DFT results

At the r²SCAN+rVV10 level, Mg2SbI (I-42d, #122) shows a K0 of 27 GPa. According to r²SCAN+rVV10, BaTi3Sb4 (Fmmm, #69) has a density ρ of 6.51 g/cm^3, an energy relative to competing phases of -47 meV/atom, an E_coh per atom of 4.31 eV atom⁻¹ and an electronic density of states at the Fermi level N(EF) of 0.34 per eV per atom. At the r²SCANh level, Mg3Zn12GeSe16 (I-43m) shows an E_f of -0.93 eV atom⁻¹. At the r2SCAN meta-GGA level, Ba2LuBO2N2 (P4/mmm) shows a magnetic moment of 0.00 μB per atom. According to r2SCAN meta-GGA, Zr2Ni3Pd3 (P3m1) has an E_f of -0.60 eV atom⁻¹. At the r²SCAN+rVV10 level, KBa3SbTe2 (Cc, #9) shows an E_f of -1.63 eV atom⁻¹. At the r2SCAN meta-GGA level, a (0001) slab of KB4CN3 (P-6m2, #187) shows a surface energy σ of 0.28 J/m^2. At the r²SCAN+rVV10 level, SrSmSbS4 (Pnma, #62) shows a V/N of 24.1 Å³ per atom.